compound, space group, theory, result
SrYBi, "I4/mmm, #139", r²SCAN+rVV10, magnetisation 0.085 T; spin polarisation at Fermi level 48 %
C12H10Cl2CsN2O4, "P-1, #2", r²SCAN+SOC, valence spin splitting 0.00 meV; valence spin splitting coefficient α 0.00 eV Å; conduction spin splitting 0.00 meV; conduction spin splitting coefficient α 0.00 eV Å
CeVO4Cl, "C2/m, #12", r2SCAN, "electrons per atom (filled shells, Ce 5d) 1.3; band centre from the valence band top (filled shells, Ce 5d) -3.08 eV; electrons per atom (filled shells, Ce 4f) 0.9; band centre from the valence band top (filled shells, Ce 4f) -1.67 eV; electrons per atom (filled shells, V 3d) 2.9; band centre from the valence band top (filled shells, V 3d) -3.44 eV"
UAsS, "P4/nmm, #129", r2SCAN, colour CIELAB (L*) 67; colour CIELAB (a*) 11; colour CIELAB (b*) 6; colour CIELAB (C*) 12